First-principles data

According to DFT-PBEsol, Au5Al3 [Cmmm] has a DOS within ~0.2 eV of E_F of 0.234 states/eV per atom.
At the r²SCAN+SOC level, RuRhPtAl [F-43m] shows a DOS within ~0.2 eV of E_F of 1.361 states/eV per atom.